| Crystal | Space group | Case | Method | Result |
|---|---|---|---|---|
| ordered NiGa$_{0.5}$Al$_{1.5}$As | R3m | spin-restricted | r²SCAN | volumetric mass density 5.05 g/cm3; cohesion energy 3.87 eV/atom; D(E$_F$) 0.45 per eV per atom |
| ordered In$_{0.25}$Al$_{0.75}$N | P2$_1$ | - | r²SCAN | computed lowest direct bandgap 3.12 eV |
| MgSc$_2$O$_4$ | Fd$\bar{3}$m | - | r²SCAN | average volume per atom 12 Å³/atom |
| Lu$_2$NiO$_3$(O$_2$) | C2/m | - | r2SCAN+U | average volume per atom 12 Å³/atom |